Compound; Symmetry; Case; Functional; Remark; Result
Cu2P7; C2/m; Se on P's site, site 8j at 0.12 0.34 0.17; r2SCAN with HSE06 band edges; -; "trap level Et − Ev (1+/0) 0.47 eV; trap depth Ec − Et (1+/0) 0.81 eV; trap level Et − Ev (0/1-) 0.98 eV; trap depth Ec − Et (0/1-) 0.31 eV"
lanthanum indium tungsten oxide LaInWO6; P-31c; (10-10) face, outermost layer In (out of InW), subsurface 2 O, 2 O, W (out of InW) and 2 O, from the bulk band edges; r²SCAN; -; ionization potential 6.04 eV
yttrium carbide Y4C5; Pbam; (100) face, outermost layer Y, subsurface C; r²SCAN; -; mean of the two principal surface stresses (tension positive) -0.2 N/m
CaAgGe2O6; C2/c; (110) surface, ending in O over Ca; r²SCAN; -; mean of the two principal surface stresses (tension positive) 0.9 N/m
yttrium aluminum selenide YAlSe3; Cmc21; -; r2SCAN+rVV10; -; "ΔE_hull 24 meV/atom; crystal binding energy relative to isolated atoms 4.81 eV/atom; ρ 4.27 g/cc"
YTi0.375V0.625O3; Pnma; random alloy; r2SCAN+U; -; "average magnitude of the local Ti spin moment (atomic spheres) 0.13 Bohr magnetons; average magnitude of the local V spin moment (atomic spheres) 1.84 Bohr magnetons"
NaPrO2; I41/amd; O vacancy; r2SCAN with HSE06 band edges; further charges may be stable; emission FWHM at room temperature for electron capture in charge state +2 0.55 eV
HgAg2SiS4; Pmn21; -; r²SCAN; -; E_f -0.42 eV/atom
ferroelectric orthorhombic HfO2; -; Al_Hf-Y_Hf pair; r²SCAN; -; trap level Et − Ev (0/2-) 0.60 eV
zinc beryllium sulfide Zn4BeS5; I-4m2; point defect S_Zn, Wyckoff position 4e at (0, 0, 0.41); r2SCAN with HSE06 band edges; -; "zero-phonon line for electron capture in charge state 0 1.90 eV; lattice reorganization energy λ (e⁻ capture, initial q = 0) 1.35 eV; average vibrational quantum for electron capture by a centre of charge 0 30 meV; lower bound on the Huang–Rhys factor S for electron capture in charge state 0 44.3; classical barrier height Eb for radiationless electron capture at defect charge 0 0.06 eV"
Ca2BiO6As; Cmc21; point defect H_i; r2SCAN with HSE06 band edges; -; "trap level Et − Ev (1+/1-) 2.95 eV; trap depth Ec − Et (1+/1-) 1.58 eV"
chromium tungsten nitride CrWN2; Amm2; -; r²SCAN; -; "closest Cr–N contact distance 2.09 Å; closest W–N contact distance 2.11 Å"
scandium iron silicide ScFe4Si2; Pnnm; (010) face, outermost layer half a plane of Sc, subsurface Fe; r²SCAN; -; work function Φ 3.76 eV
Sr-Rh-Sn compound Sr3Rh4Sn13; Pm-3n; point defect V_Sn^×, Wyckoff 2a, (x, y, z) = (0, 0, 0), Sn-rich chemical potentials; r²SCAN; -; E_form -0.02 eV
calcium bismuth gallium oxide Ca2BiGaO6; P21/c; point defect Sn_Bi; r2SCAN with HSE06 band edges; further charges may be stable; "trap level Et − Ev (1+/0) 0.93 eV; trap depth Ec − Et (1+/0) 1.82 eV; trap level Et − Ev (0/1-) 0.96 eV; trap depth Ec − Et (0/1-) 1.78 eV"
Ca2ScTaN4; P2/m; (31-1) surface, ending in Ca2ScTaN4 over Ca2ScTaN4; r²SCAN; -; "outward displacement of the outermost Sc atoms relative to the slab centre -0.14 Å; outward displacement of the outermost Ta atoms relative to the slab centre -0.35 Å; outward displacement of the outermost Ca atoms relative to the slab centre 0.24 Å"